First-principles data

According to rVV10, triclinic C6H9N5Pd (space group No. 2) (at 2 GPa) (remark: doubtful) has a hole mass (harmonic mean over directions) of 2.896 m_e.
According to r2SCAN, trigonal Hf2CN4 (space group No. 164) (+2% biaxial strain in the (0001) plane) has a hole mass (harmonic mean over directions) of 1.119 m_e, an energy relative to the unstrained cell of 9.417 meV/atom and a mean in-plane stress, positive in tension of 5.939 GPa.